DFT results

We ran r²SCAN on orthorhombic LuPd<sub>2</sub>Ge (space group Pnma, no. 62) (crystal structure from r²SCAN, lattice constants ordered c < b < a) and found that its ballistic conductance per unit area across the (001) plane is 0.196 ×10¹⁵ S/m², its ballistic conductance per unit area across the (100) plane is 0.196 ×10¹⁵ S/m², its ballistic conductance per unit area across the (010) plane is 0.309 ×10¹⁵ S/m², its ballistic conductance per unit area across the (110) plane is 0.248 ×10¹⁵ S/m², its ballistic conductance per unit area across the (101) plane is 0.201 ×10¹⁵ S/m² and its ballistic conductance per unit area across the (011) plane is 0.235 ×10¹⁵ S/m².
When the ligand transfer F* + SiCl4 → Cl* + SiFCl3, which hands Cl to a top Zn atom (originally bonded to 4 F and 1 O; already with 1 Cl in place of as many F) on fluorinated wz-ZnO(10-10), 11.9 F nm⁻² (1.34 nm² surface cell) is calculated with r2SCAN+rVV10 (remark: the surface is metastable, as it has a lower form), the ZPE correction to E<sub>a</sub> (from the adsorbed state) is 0.00 eV, the change in zero-point energy from the separated reactants to the transition state is 0.01 eV, the zero-point vibrational energy correction to the adsorption energy before reaction is 0.02 eV and the ZPE correction to the reaction energy (separated reactants → separated products) is 0.01 eV.
We ran transition-state theory on rev-vdW-DF2//r2SCAN+rVV10 on bis(cyclopentadienyl)ruthenium adsorbed on a full inhibitor layer of pyridine (bound by pyridine → C5H4N* + ½ H2; 4.5 per nm²), less one molecule per cell, on pristine (100) surface of TiN (1.78 nm² supercell, gas pressure 10 Pa) (remark: not checked against measurements; with estimated vibrations) and found that its lg θ<sub>eq</sub> for molecular adsorption at 250 °C, with no reactions considered is -8.4.
When F-substituted a-HfO<sub>2</sub> (initially bare, 0.8 O nm⁻² replaced, 2 F for each) (1.20 nm² surface cell) is calculated with HSE06//r2SCAN+rVV10 (remark: one patch of a glass that a learned potential made), the vacuum level shift relative to the unmodified surface, referenced to the electrostatic potential deep in the slab is 0.32 eV.
When cubic ScAl (space group Pm-3m, no. 221) (at stoichiometry) is calculated with r2SCAN + transition-state theory with r2SCAN vibrations (remark: this method missed its lab check on diffusion in compounds; a lower path may exist), the diffusion activation energy Q of Sc for net transport, not tracer diffusion, at 300 °C is 2.30 eV, the log10 D_Sc (cm²/s) at 100 °C, net transport, not tracer is -32.1, the log10 D_Sc (cm²/s) at 300 °C, net transport, not tracer is -21.2, the log10 D_Sc (cm²/s) at 400 °C, net transport, not tracer is -18.2, the pre-exponential factor of the net-transport (not tracer) diffusion coefficient of Sc is 0.1 cm²/s and the activation volume describing the pressure dependence of the net-transport, non-tracer diffusivity of Sc is 1.08 atomic volumes.
When an O atom (bonded to 3 In; to 4 In without the defect; 2.87 Å from the defect) at interstitial H (charge -1; as a hydroxyl; nearest metals Ga at 2.5 Å, In at 2.6 Å, In at 2.9 Å, Ga at 3.0 Å and In at 3.1 Å) in amorphous In-Ga mixed oxide with a molar In-to-Ga ratio of 3:1 is calculated with HSE06 on r2SCAN geometries (remark: such values missed their lab check; a learned potential made the glass; metals trap two of the electrons, and in HSE06 such forms are almost never as stable as charge +1), the ¹⁷O quadrupolar coupling constant C_Q is 4.89 MHz.
When Zn(C<sub>2</sub>H<sub>5</sub>)(ads) on O-precovered Ru(0001) with an O areal density of 11.8 × 10^14 cm⁻² (surface cell area 1.02 nm²) is calculated with rev-vdW-DF2, the q<sub>Bader</sub>(ads) is 0.52 e, the work-function difference between the surface with and without the adsorbate is -0.68 eV and the maximum harmonic vibrational wavenumber of the adsorbate is 3021 1/cm.
We ran r2SCAN+rVV10 on one Ne atom in BPSG (Si<sub>28</sub>B<sub>6</sub>P<sub>4</sub>O<sub>75</sub> model, Si:B:P = 14:3:2) (at one cell's bottleneck, in a ring of 5 Si, 1 B, 1 P and 7 O atoms, centred 2.25 Å from the nearest atom of the undisturbed glass, closest contact Ne to B 2.47 Å, at the transition state) (remark: the glass is a bond-switching model) and found that its atoms-in-molecules (AIM) charge on neon is -0.02 e, its largest single-atom displacement of the glass network is 0.31 Å and its E<sub>strain</sub> (glass) is 0.11 eV.